DFT results

At the PET-OMat-S (machine-learned potential) level, Pd3Ag2 [#123] (+2% equibiaxial strain in (001), other strain components zero) shows an energy difference ΔE with respect to the unstrained lattice of 10.17 meV/atom and an average in-plane stress (tensile positive) of 4.768 GPa. According to MACE-MPA-0+D3(BJ) (machine-learned potential), lead(II,IV) oxide [#55] ((001) biaxial strain, ε = -1%) has an energy difference ΔE with respect to the unstrained lattice of 0.965 meV/atom and an average in-plane stress (tensile positive) of -0.927 GPa. According to OFR2, Pb2SeS [P4/mmm] (+1.5% shear strain between [001] and [110]) has an energy difference ΔE with respect to the unstrained lattice of 0.345 meV/atom and a shear stress component of 0.276 GPa. At the PET-OMAD-S (machine-learned potential) level, Mo3GeSi5 [#107] ((110) biaxial strain, ε = +1%) shows an energy difference ΔE with respect to the unstrained lattice of 4.038 meV/atom and an average in-plane stress (tensile positive) of 4.637 GPa. According to PET-OMAD-S (machine-learned potential), La4NiO8 [#65] (shear strain of +4.5% between the [010] and [001] directions) has an energy difference ΔE with respect to the unstrained lattice of 1.413 meV/atom and a shear stress component of 1.928 GPa. At the r2SCAN level, NbMoRuCo [#216] (-1.2% uniaxial strain parallel to [111]) (remark: doubtful) shows an energy difference ΔE with respect to the unstrained lattice of 2.004 meV/atom and an applied uniaxial stress (σ > 0 for tension) of -3.624 GPa. At the MACE-MPA-0 (machine-learned potential) level, SmFe2C2 [#139] ((100) biaxial strain, ε = -1.5%) shows an energy difference ΔE with respect to the unstrained lattice of 5.436 meV/atom and an average in-plane stress (tensile positive) of -4.999 GPa. According to r2SCAN, Sn4Si3Ge [P3m1] (+0.75% biaxial strain in the (0001) plane) has an energy difference ΔE with respect to the unstrained lattice of 1.329 meV/atom and an average in-plane stress (tensile positive) of 1.091 GPa. According to PBEsol, tetragonal CaTiO3 [I4/mcm] (-0.75% uniaxial strain along [001]) has an energy difference ΔE with respect to the unstrained lattice of 0.687 meV/atom and an applied uniaxial stress (σ > 0 for tension) of -2.488 GPa. At the SevenNet-0 (machine-learned potential) level, VMn3Se6 [R-3] (+1.6% biaxial strain in the (0001) plane) shows an energy difference ΔE with respect to the unstrained lattice of 2.814 meV/atom and an average in-plane stress (tensile positive) of 1.353 GPa. According to GFN1-xTB (tight binding), RhPt8 [#139] (-0.75% uniaxial strain parallel to [001]) has an energy difference ΔE with respect to the unstrained lattice of 0.051 meV/atom and an applied uniaxial stress (σ > 0 for tension) of -0.196 GPa. According to PET-OMat-S (machine-learned potential), Cd2SnPbPAs3 [#1] ((001) biaxial strain, ε = +3%) has an energy difference ΔE with respect to the unstrained lattice of 9.059 meV/atom and an average in-plane stress (tensile positive) of 1.568 GPa.